DFT results

crystal	theory	remark	result
Ge-Se-Te glass (38 at.% Se and 18 at.% Te, balance Ge)	r2SCAN+rVV10	a learned potential made the glass	mass density 4.895 g/cc; modulus of elasticity in tension 25.3 GPa; mean coordination number ⟨r⟩ 2.87; average bond distance 2.528 angstrom; energy of formation ΔE<sub>f</sub> -0.0850 eV per atom
silicon boron phosphorus lanthanum oxide glass (B/(Si+B+P+La) = 0.19, P/(Si+B+P+La) = 0.1, La/(Si+B+P+La) = 0.08)	r2SCAN+rVV10	a learned potential made the glass	mass density 2.535 g/cc; modulus of elasticity in tension 50.1 GPa; average coordination number of the cations 3.97; average bond distance 1.670 angstrom; energy of formation ΔE<sub>f</sub> -2.88 eV per atom